According to perturbation theory (r2SCAN), Zn4BiSb7 in P21 (temperature: 600, bands: hse06, carriers: electrons, doping: 19) has an electronic relative permittivity εel provided to AMSET of 13.5. According to r2SCAN+rVV10, SnONH(0 0 1) in P21/m has a γ_surf of 0.28 J/m2. According to r2SCAN+rVV10, GeIrSe in P21/c has a modulus of rigidity of 97 GPa and a tensile modulus of 240 GPa. At the r²SCAN level, Cu3In2AlO6 in C2/m shows an E_form of -1.62 eV per atom. According to DD-RSH-CAM, Mg5Al6O14 in P-1 has a computed E_gap of 7.65 eV. At the r²SCAN level, K4PtHf4O12 in P-3m1 shows a bulk elastic modulus of 151 GPa. At the r2SCAN, with independent particles level, PaB12 in Fm-3m shows a film extinction coefficient at 365 nm of 2.94 and a film RI at 365 nm of 2.97. According to r²SCAN, BaLa4Si3O13(0001) in P63 has a γ_surf of 0.87 J/m2.